* melt-quenched amorphous InGaZnO4 (quench rate 3 K/ps), O atom (of a hydroxyl; neighbours In at 2.22 Å (which has 6 O), In at 2.25 Å (6 O), Zn at 2.32 Å (5 O); H at 0.976 Å; 0.98 Å from the defect) at interstitial H (charge +1; as a hydroxyl; nearest metals Zn at 2.3 Å, In at 2.7 Å, In at 2.7 Å, In at 2.8 Å and Zn at 3.0 Å), broadened by 1 eV, energy scale aligned to the experimental peak of ZnO: LAK with a full core hole on r2SCAN geometries (remark: such values missed their lab check; a learned potential made the glass) X-ray absorption onset E_onset at the O K edge (0.25 Mb criterion) 533.48 eV, E_centroid (O K-edge XAS, 528–548 eV) 538.99 eV, energy of the 1st of 2 peaks in the oxygen K-edge X-ray absorption spectrum 535.6 eV, O K-edge NEXAFS peak energy (2nd peak out of 2) 539.4 eV